First-principles data

When vanadium(II) selenide (space group P6₃/mmc) (under uniaxial strain of -2% in the [0001] direction) is calculated with r2SCAN (remark: not the ground state), the near-Fermi-level density of states (DOS, window half-width ≈ 0.2 eV) is 0.140 states/eV per atom, the spin polarization around the Fermi energy is 19.26 %, the largest atomic spin magnetic moment is 2.697 Bohr magnetons, the strain energy Es is 2.653 meV atom⁻¹ and the uniaxial stress (tension positive) is -2.115 GPa.